DFT results

According to r²SCAN, rhombohedral La2SbTe (R-3m) has a formation energy of -1.73 eV per atom.
At the r2SCAN+rVV10 level, Pd5Br2Cl8 (Cm) shows a volume of 23.3 Å³ per atom.
According to r²SCAN, monoclinic BeCuCs2F6 (P21/m) has a volume of 17.5 Å³ per atom.
At the r2SCAN+U level, triclinic V9Mn2K2O17 (P1) (remark: the magnetic order is undecided) shows a magnetic moment of 0.17 μB per atom.
At the HSEsol level, orthorhombic BeMg2BaSe4 (Ama2) shows a formation energy of -1.43 eV per atom.
At the r²SCAN level, hexagonal Be3OsTc2 (P63/mmc) shows a formation energy of -0.25 eV per atom.
At the r²SCAN level, cubic ReCrLaO6 (F-43m) shows a formation energy of -2.47 eV per atom.
At the GGA-PBE level, CeScOs2Si4 (Immm) shows a volume of 17.5 Å³ per atom.
According to HSE, Sr2BeF6 (P-3m1) has a formation energy of -3.69 eV per atom.
According to r2SCAN+rVV10, cubic Co3O4 (Fd-3m) has a calculated least direct gap of 1.30 eV.
According to rev-vdW-DF2, orthorhombic HgBrCl (Pnma) has a lattice energy of 74.1 kJ/mol.
At the r2SCAN+U level, rhombohedral CoBaKF6 (R-3m) shows a formation energy of -3.10 eV per atom.